{"compound": "(11-20)-oriented ordered In0.5Al0.5Sb surface", "space_group": "R3m", "system": "11.1 Å thin film", "method": "HSE06@PBE", "computed band gap [eV]": 1.03}
{"compound": "osmium diantimonide (OsSb2)", "system": "(100) thin film, thickness of about 9 Å, with substitution of the outermost Sb by Bi", "method": "DFT-r2SCAN", "computed band gap [eV]": 0.00}